The (11-20) surface of Ge28Sb3 (space group R3m) was studied in r2SCAN+rVV10, where its surface energy equals 1.08 J/m².